Computed values

At the r²SCAN level, molybdenum on the scandium sublattice at the (113)[1-10] symmetric tilt CSL boundary (Σ = 11) in the L1_2 phase of Al3Sc (lowest-energy site, one solute atom per 1.11 nm²) shows a shortest Mo-Al distance from the solute of 2.65 Å, a shortest Mo-Sc distance from the solute of 2.95 Å, a Bader charge of the Mo solute of -1.88 e and a Voronoi volume of the Mo solute of 16.7 Å³.